Task: estimate the HSE06 hybrid DFT result for hexagonal SnO2 (space group No. 180).
Answer: computed smallest valence-to-conduction band gap at the same k-point 3.746 eV
In experiments on SnO2 (P42/mnm), the band gap is 3.6 eV (n-type).